Simulation summary

r2SCAN gives CuBeP (space group F-43m) an electronic permittivity by r2SCAN of 14.29.
r2SCAN predicts that ThSeS (space group Pnma) has an electronic permittivity by r2SCAN of 9.29.
r2SCAN predicts that C4 Cu1 Na1 Sr1 (space group R3m, No. 160) has an electronic permittivity by r2SCAN of 3.42.
r2SCAN predicts that zircon-type LuPO4 has an electronic permittivity by r2SCAN of 3.17.